Q: What does r2SCAN+rVV10 give for the etch step (*Ge)2(*GeH)Ge(CH3) + HCl(g) → (*Ge)2GeCl(CH3) + *GeH2 (HCl breaking the Ge-Ge dimer bond) on Ge(100)-(2×1):H with one H per dimer atom (1.28 nm² slab model) (remark: not checked against measurements)?
A: The adsorption energy before reaction (negative if bound) is -0.16 eV and the reaction energy (from the separated reactants to the product) is -0.43 eV.